Calculated properties

formula & case & functional & remark & number of contacts from film N to electrode Mo, normalized by interface area [per nm²] & shortest distance from a film nitrogen atom to an electrode molybdenum atom [Å] & mean contact distance d(N_film–Mo_electrode) [Å] & number of contacts from film Al to electrode Mo, normalized by interface area [per nm²] & shortest distance from a film aluminum atom to an electrode molybdenum atom [Å] & mean contact distance d(Al_film–Mo_electrode) [Å] \\
\hline
wurtzite Al0.75Y0.25N(0001) thin-film capacitor with its top and bottom Mo(110) electrodes shorted together & 8 cation planes thick, ordered alloy with zigzag chains of the rarer cation, bcc Mo strained to fit the film, single domain, at the interface that the polarization points toward & r²SCAN+rVV10 & not checked against measurements; the electrode is strained by up to 5.1%; an interface reacted; the film reconstructed here & 5.4 & 2.11 & 2.17 & 17.4 & 2.70 & 2.90 \\